First-principles data

tetragonal MgCe2Cu2 in P4/mbm, No. 127 by DFT (PBEsol) -> density of states within about 0.4 eV of the Fermi level 3.400 states/eV per atom, spin polarisation near the Fermi level 25.24 %, largest spin moment on one atom 0.286 μB
In3CuAl3Ge2 in P-62m by DFT (PBEsol) -> density of states within about 0.4 eV of the Fermi level 0.382 states/eV per atom
CaNi2RuO6 in R3, In substituting for Ru, 1 in 4 by DFT (PBEsol) (remark: doubtful) -> density of states within about 0.4 eV of the Fermi level 0.529 states/eV per atom, spin polarisation near the Fermi level -1.43 %, net spin moment of the cell 2.292 μB, largest spin moment on one atom 1.059 μB
orthorhombic Ca6Zn5Ga in Cmmm, No. 65, neutral V(Ca) center (next to 1 Ga and 7 Zn), 36-atom cell by hybrid DFT (HSE06) -> density of states within about 0.4 eV of the Fermi level 0.489 states/eV per atom
monoclinic Ti5Co2 in C2/c, No. 15 by DFT (r2SCAN) (remark: doubtful: the average over energy may be far from the value at the Fermi level itself, and can even change the other way) -> density of states within about 0.4 eV of the Fermi level 0.871 states/eV per atom
CsCl-type TiRu, Cu(Ru) center, 1 in 16 by DFT (PBEsol) -> density of states within about 0.4 eV of the Fermi level 0.385 states/eV per atom
perovskite LaNiO3 in R-3c, No. 167, Ru(Ni) center, 25% Ru by DFT (PBEsol) -> density of states within about 0.4 eV of the Fermi level 0.389 states/eV per atom, spin polarisation near the Fermi level -21.66 %, net spin moment of the cell 5.655 μB, largest spin moment on one atom 1.427 μB
Mo2VReS8 in Cm, Sb substituting for S (site 6 of 8), 1 in 16 by HSE06+D3(BJ) -> density of states within about 0.4 eV of the Fermi level 0.124 states/eV per atom
tetragonal Ti2NiPd5 in I4/mmm, No. 139 by DFT (PBEsol) (remark: doubtful: the average over energy may be far from the value at the Fermi level itself, and can even change the other way) -> density of states within about 0.4 eV of the Fermi level 0.847 states/eV per atom
C54 titanium disilicide in Fddd, No. 70, Ru(Ti) center, 1 in 12 by hybrid DFT (HSE06) -> density of states within about 0.4 eV of the Fermi level 0.229 states/eV per atom
Mg2RuPt9 in P4/mmm, neutral Mg vacancy, 24-atom cell by SCAN -> density of states within about 0.4 eV of the Fermi level 0.919 states/eV per atom
Ta2AlC MAX phase in P63/mmc, Pt substituting for Al, 1 in 8 by N12 -> density of states within about 0.4 eV of the Fermi level 0.360 states/eV per atom